* AlN, Si-N pair (Si_Al–Nᵢ), charge +1, spin 1/2, about Cs symmetry, nucleus: Al with 4 N at 1.87 to 1.89 Å, 4.21 Å from the atom with the most spin, mean of 2 alike: DD-PBE0 on HSE06 geometries (remark: the sign means little, as η is near 1) ²⁷Al quadrupolar coupling constant 1.03 MHz